Calculated properties

Crystal & Space group & System & Functional & Result \\
\hline
WNbS$_{3}$Se & #6 & 2D sheet, layer count 2 & r2SCAN+D3(BJ) & electronic DOS in a window of about ±0.2 eV centered on the Fermi energy 0.403 states/eV per atom \\
Pd$_{5}$PtGeSi$_{2}$ & #38 & (010) slab, 16.7 Å thick & DFT (LDA) & electronic DOS in a window of about ±0.2 eV centered on the Fermi energy 0.222 states/eV per atom \\
La$_{4}$N$_{2}$O & - & (11$\bar{2}$0) surface slab, about 9 Å thick, orientation given in the ordered crystal's axes, with gadolinium in place of the outermost lanthanum & DFT-PBEsol & electronic DOS in a window of about ±0.2 eV centered on the Fermi energy 0.743 states/eV per atom; spin polarization near E$_{F}$ -21.24 %; maximum local spin moment 6.733 Bohr magnetons \\
SnIn$_{2}$Rh$_{2}$ & #127 & - & r2SCAN+SOC & electronic DOS in a window of about ±0.2 eV centered on the Fermi energy 0.434 states/eV per atom \\
HfTi3Ga2 & Pmc21 & (010) surface, 8.3 Å film & DFT-PBEsol & electronic DOS in a window of about ±0.2 eV centered on the Fermi energy 1.570 states/eV per atom \\
Pd$_{2}$ScMg$_{2}$ & #164 & (10$\bar{1}$0) slab, 11.7 Å thick & TM & electronic DOS in a window of about ±0.2 eV centered on the Fermi energy 0.489 states/eV per atom \\
VPt4Pd2 & C2/m & (110) surface, 3.5 Å film & DFT-PBEsol & electronic DOS in a window of about ±0.2 eV centered on the Fermi energy 0.986 states/eV per atom \\
GaY$_{3}$Se$_{2}$ & #71 & (010) slab, 14.4 Å thick & r2SCAN+rVV10 & electronic DOS in a window of about ±0.2 eV centered on the Fermi energy 0.246 states/eV per atom \\
AlGa$_{2}$La$_{4}$ & #166 & - & DFT (r2SCAN) & electronic DOS in a window of about ±0.2 eV centered on the Fermi energy 1.001 states/eV per atom \\
MgZrSb2 & P-3m1 & (10-10) surface, 3.5 Å film & DFT (LDA) & electronic DOS in a window of about ±0.2 eV centered on the Fermi energy 0.855 states/eV per atom \\
CoNb & #62 & (010) slab, 7.9 Å thick & hybrid DFT (HSE06) & electronic DOS in a window of about ±0.2 eV centered on the Fermi energy 0.739 states/eV per atom \\
InBaP & - & (100) surface slab, about 8 Å thick, orientation given in the ordered crystal's axes, with calcium in place of the outermost barium & hybrid DFT (HSE06) & electronic DOS in a window of about ±0.2 eV centered on the Fermi energy 0.206 states/eV per atom \\